Within r2SCAN ΔSCF on r2SCAN+rVV10 geometries, an O atom (in C3H9O3Si; bonded to O and C; accepting an H bond from O) of the adsorbed product of the step O-SiMe3* + O3 → O-SiMe2(OOOMe)* (earlier: SiMe3(NMe2) binds at O-H and loses NMe2 as HNMe2) on α-cristobalite SiO2(101) with 4.9 single silanols per nm² (coverage 0.61 per nm²) (remark: its lab check passed, but had no case like this; the product may have lower forms) is found to have an initial-state part of BE(O 1s) − BE(substrate O 1s) of 2.57 eV.
Within PBEsol ΔSCF on HSE06 geometries, an O atom (bonded to 2 Si at 1.63 to 1.66 Å with an angle of 141°; 2.9 Å from the defect's centre; 0.7 Å into the Si from the interface) at interstitial H (charge 0; spin moment 1 μB; 0.1 Å into the Si from the interface) in a stack of SiO<sub>2</sub>-covered Si(001) (model #2) (remark: atoms' shifts narrowly missed their lab check; one small model of the interface; includes this model's interface dipole) is found to have an initial-state contribution to the O 1s core-level shift relative to the mean line position inside defect-free amorphous SiO<sub>2</sub> of 0.08 eV and a core-hole relaxation contribution to the O 1s chemical shift vs. the defect-free a-SiO<sub>2</sub> interior average of -1.33 eV.